PBEsol predicts that Au2SrZn2 in P4/nmm has an incompressibility of 75 GPa.
PET-OMat-S (machine-learned potential) gives Ta3VRh2 in Fmm2 an incompressibility of 207 GPa.
rev-vdW-DF2 predicts that F5KPb2 in I4/mmm has an incompressibility of 28 GPa.
PET-OMat-S (machine-learned potential) predicts that BBi2Pd6 in Fm-3m has an incompressibility of 117 GPa.
r2SCAN gives SrTe3 in P-42_1m an incompressibility of 30 GPa.
PET-OMat-S (machine-learned potential) gives MnWCr10 in P-1 an incompressibility of 199 GPa.
PET-OMat-S (machine-learned potential) gives EuPtAs2 in Cmcm an incompressibility of 82 GPa.
r2SCAN predicts that HfPd8 in I4/mmm has an incompressibility of 185 GPa.
vdW-DF-C09 predicts that Hg2MgTe4Zn in I-4 has an incompressibility of 49 GPa.
MACE-MPA-0 (machine-learned potential) gives AgAl5Ti4 in P4/mmm an incompressibility of 119 GPa.
PET-MAD-S 1.6 (machine-learned potential) gives HgPt2Sc in P4/mmm an incompressibility of 150 GPa.
PBEsol gives AlB3P4 in Amm2 an incompressibility of 133 GPa.
LDA predicts that F6PtTl2 in P-3m1 has an incompressibility of 56 GPa.
r2SCAN gives CoFePd6 in P4/mmm an incompressibility of 182 GPa.
PET-MAD-S 1.6 (machine-learned potential) predicts that TaTiPtAl3 in P-3m1 (P-3m1 order with 62% unlike pairs) has an incompressibility of 168 GPa.
HSE06 predicts that C2RuSc in P4/nmm (keeping the ScFeC2 lattice) has an incompressibility of 304 GPa.